Simulation summary

RuH2(PF3)3(ads) on Ru(0001) by optB88-vdW//rev-vdW-DF2 (remark: the same calculation in rev-vdW-DF2 missed its lab check; some starts fell apart, so it may be short-lived) -> ΔEf [Ru(s), HF(g), PH3(g), H2(g) reference] -8.81 eV
O vacancy capturing one H in amorphous Ga-Zn-O (Ga:Zn = 2:1), averaged over 4 sites coordinated by 2 Ga and 2 Zn, EF at the CBM, referenced to ½O2 and ½H2 by HSE06 (remark: a learned potential made the glass; not checked against measurements; some of its traps are shallow in r2SCAN, and may ionise in a larger cell) -> formation energy of the defect in the -1 charge state 4.66 eV
single F-for-O substitution in an amorphous oxide with cation composition In:Ga:Zn = 1:2:1, mean over sites, Fermi level at the conduction band minimum, against ½F2 and ½O2 by HSE06 (remark: a learned potential made the glass; not checked against measurements; some of its traps are shallow in r2SCAN, and may ionise in a larger cell) -> formation energy of the defect in the -1 charge state 0.30 eV
CH2CNHC(ads) on Co(0001) by rev-vdW-DF2 (remark: this method missed its lab check) -> formation energy E_f with respect to gaseous CH4, NH3 and H2 4.13 eV
cyclo[CH2CHCHCHCHCH] adsorbed on Mo/N-terminated β-Mo2N(001) by optB88-vdW//rev-vdW-DF2 (remark: the same calculation in rev-vdW-DF2 missed its lab check) -> formation energy w.r.t. CH4(g) + H2(g) 4.03 eV
Cl on O's site in amorphous Ga2O3, at an O site originally bonded to Ga at 1.81 Å, Ga at 1.89 Å, Ga at 1.90 Å, Fermi level at the conduction band minimum, against ½Cl2 and ½O2 by HSE06 (remark: a learned potential made the glass; not checked against measurements; one site in one model) -> formation energy of the defect in the +1 charge state 3.46 eV
substitutional F at the O site in low-density amorphous InGaZnO4 (ρ = 5.53 g/cm³), in place of O that had bonds to Zn (1.82 Å), Ga (1.90 Å) and In (2.21 and 2.49 Å), n-type limit (EF at CBM), ½F2 and ½O2 reservoirs by HSE06 (remark: a learned potential made the glass; not checked against measurements; one site in one model) -> formation energy of the defect in the +1 charge state -0.01 eV
N on O's site in amorphous In-Zn oxide (In:Zn = 1:2), at an O site originally bonded to Zn at 1.93 Å, Zn at 2.07 Å, Zn at 2.07 Å, Zn at 2.15 Å, Zn at 2.16 Å, Fermi level at the conduction band minimum, against ½N2 and ½O2 by DD-PBE0 (remark: a learned potential made the glass; not checked against measurements, and a related check on crystals missed; one site in one model) -> formation energy of the defect in the +1 charge state 5.32 eV, formation energy of the defect in the -1 charge state 3.34 eV